| formula | space group | functional | heat of formation [eV per atom] |
|---|---|---|---|
| Ir₃Mo | #63 | GGA-PBEsol | -0.4 |